Computed values

transition-state theory on rev-vdW-DF2//r2SCAN+rVV10 predicts that MoO2Cl2 adsorbed on a full inhibitor layer of 3-hexyne (bound by hexyne → C6H9* + ½ H2; 3.4 per nm²) on pristine W(110) (A = 1.48 nm² per cell) (remark: not checked against measurements; with estimated vibrations) has a log10 of the first-order rate constant for molecular desorption in s⁻¹ at 250 °C of 12.9. r2SCAN with HSE06 band edges predicts that the P interstitial (P_i) in monoclinic hafnia (remark: a lower state may be missing; an unsure finite-size correction; the host's gap may be too narrow) has a (5+/3+) CTL above the VBM of 1.60 eV and a (5+/3+) CTL below the CBM of 4.08 eV.